First-principles data

compound  space group  system  method  result  measured
Pb2VO4  I4/mmm  -  rMS-RPBEl  DOS near E$_F$ (about ±0.2 eV) 0.223 states/eV per atom; degree of spin polarisation around E$_F$ 99.79 %; largest local magnetic moment (spin contribution) 1.075 Bohr magnetons  -
intermetallic SrLaAg$_2$Bi$_2$  P$\bar{3}$m1  -  DFT-r2SCAN  DOS near E$_F$ (about ±0.2 eV) 0.397 states/eV per atom  -
Os$_2$O$_5$ (osmium oxide)  C2/m  -  TM  DOS near E$_F$ (about ±0.2 eV) 0.370 states/eV per atom  -
Pt (platinum)  P6$_3$/mmc  -  DFT-HSE06  DOS near E$_F$ (about ±0.2 eV) 1.225 states/eV per atom; ⟨v$_F$⟩ 4.580 10⁵ m/s  -
intermetallic TiPd$_2$  I4/mmm  under uniaxial strain of +1% in the [100] direction  WC+SOC  DOS near E$_F$ (about ±0.2 eV) 0.680 states/eV per atom; ⟨v$_F$⟩ 3.205 10⁵ m/s  -
B2 ZnMn  Pm$\bar{3}$m  -  vdW-DF  DOS near E$_F$ (about ±0.2 eV) 0.620 states/eV per atom; ⟨v$_F$⟩ 3.371 10⁵ m/s; degree of spin polarisation around E$_F$ -8.33 %; largest local magnetic moment (spin contribution) 3.131 Bohr magnetons  Mn0.50Zn0.50 (alloy, β1, CsCl type, Pm-3m): ordered moment = 3.4 μB (for Mn, canted, total Mn moment, neutron diffraction)
HfVSe3Te  P3m1  -  rVV10  DOS near E$_F$ (about ±0.2 eV) 0.549 states/eV per atom; degree of spin polarisation around E$_F$ 67.75 %; arithmetic mean of the Voigt and Reuss shear moduli 16.24 GPa; Young's modulus (Voigt–Reuss–Hill average) 42.41 GPa; C$_{11}$ 70.60 GPa; C$_{12}$ 33.87 GPa  -
W$_2$N (ditungsten nitride)  P6$_3$/mmc  -  DFT-HSE06  DOS near E$_F$ (about ±0.2 eV) 0.404 states/eV per atom  -